With PBE0, we obtain for N on O's site next to a vacancy of O in monoclinic ZrO2 (P21/c) (remark: the host may rearrange around N_O–v_O(+7); N_O–v_O(+7) may not be converged) a binding energy (positive if they attract) (N_O(+5) + v_O(+2) → N_O–v_O(+7)) of -0.91 eV. Calculations on TaFeTe3 (P21/m) with r²SCAN+rVV10 yield an energy above hull of 0.0 meV/atom, a cohesive energy of 4.46 eV/atom, a density of 7.69 g/cm³ and a formation energy with spin-orbit coupling of -0.302 eV/atom. Calculations on the (100) surface of CaTa2O6 (Pm-3) (ending in half a plane of CaO2 over O, from the bulk band edges) with DFT (r2SCAN) yield an electron affinity of 4.16 eV. Calculations on the (0001) surface of Ca10V3O12(PO4)3F2 (P-6) (ending in half a plane of Ca over 3 O and Ca3V3O6F, from the bulk band edges) with DFT (r2SCAN) yield an ionization energy of 6.60 eV.